DFT results

With r2SCAN-L, we obtain for K3NbSe4 (I-43m) a formation energy of -1.25 eV/atom.
With r2SCAN, we obtain for Al2Hf6Ni (P-62m) a formation energy of -0.37 eV/atom.
With SevenNet-l3i5 (machine-learned potential), we obtain for Ir3LaTi2 (P4/mmm) a formation energy of -0.82 eV/atom.
Calculations on RhTi3Zn2 (P4mm) with PET-OMat-S (machine-learned potential) yield a formation energy of -0.36 eV/atom.
With PET-OMAD-S (machine-learned potential), we obtain for SnSr2Te3 (Immm) a formation energy of -1.23 eV/atom.
Calculations on FeKLa2O6 (R-3) with optPBE-vdW yield a formation energy of -2.54 eV/atom.
Calculations on Mg4SSeTe2 (R3m) with r2SCAN yield a formation energy of -1.26 eV/atom.
Calculations on In5As3S3 (Pmm2) with r2SCAN+D4 yield a formation energy of -0.54 eV/atom.
Calculations on MnSn4 (Fmmm) with optPBE-vdW yield a formation energy of 0.07 eV/atom.
Calculations on NbPtS3Se (P3m1) with r2SCAN+D3(BJ) yield a formation energy of -0.60 eV/atom.
With r2SCAN+rVV10, we obtain for Y2Pt6B (Fm-3m) a formation energy of -1.04 eV/atom.
Calculations on Ir3Nb (P63/mmc) with r2SCAN yield a formation energy of -0.68 eV/atom.
Calculations on Sc2Ti3Ir (R-3m) with SCAN+rVV10 yield a formation energy of -0.42 eV/atom.
With r2SCAN+D3(BJ), we obtain for Ga2GeO5 (Cmcm) (remark: doubtful: it includes the strain energy of another functional's geometry) a formation energy of -1.97 eV/atom.
With HSE06, we obtain for GeLi2RaSe4 (I-42m) a formation energy of -1.27 eV/atom.
Calculations on CaZn3Te4 (Pm) with MACE-MPA-0 (machine-learned potential) yield a formation energy of -0.67 eV/atom.
Calculations on AlAsGaIn2Sb3 (P1) with r2SCAN yield a formation energy of -0.29 eV/atom.
Calculations on As3GaIn3Sb (P3m1) with LDA yield a formation energy of -0.14 eV/atom.
With optB88-vdW, we obtain for La2Ru4ZnGe3 (P-4m2) (remark: doubtful: it includes the strain energy of another functional's geometry) a formation energy of -0.49 eV/atom.
Calculations on CrTi4 (I4/m) with PBEsol yield a formation energy of 0.02 eV/atom.
With LDA, we obtain for NbNiTi (Ima2) (remark: doubtful: it includes the strain energy of another functional's geometry) a formation energy of -0.25 eV/atom.
With r2SCAN+SOC, we obtain for Sc3N2 (P-3m1) a formation energy of -1.77 eV/atom.
With SCAN+rVV10, we obtain for K3SbTe4 (I-43m) a formation energy of -0.76 eV/atom.
With r2SCAN+SOC, we obtain for Zn3PtGa4 (P4/mmm) a formation energy of -0.02 eV/atom.
With r2SCAN, we obtain for AsBaO6Sb (P312) a formation energy of -1.98 eV/atom.
With HSE06, we obtain for Pt3Zn (P-6m2) (remark: doubtful: it includes the strain energy of another functional's geometry) a formation energy of -0.32 eV/atom.
With r2SCAN, we obtain for Mg2ZnAsClI2 (Pm) a formation energy of -1.09 eV/atom.
With RPA@r2SCAN, we obtain for Hf2P3Si (P-4m2) (remark: doubtful: it includes the strain energy of another functional's geometry) a formation energy of -0.87 eV/atom.
With MACE-MPA-0 (machine-learned potential), we obtain for B2C2Mg (Pnnm) a formation energy of -0.20 eV/atom.
With HSE06, we obtain for Br3ClI4Sr4 (P1) (remark: doubtful: it includes the strain energy of another functional's geometry) a formation energy of -2.18 eV/atom.
Calculations on CHf2Se (R3m) with PBEsol yield a formation energy of -1.24 eV/atom.
Calculations on Au5Al3 (Cmmm) with PBEsol yield a formation energy of -0.30 eV/atom.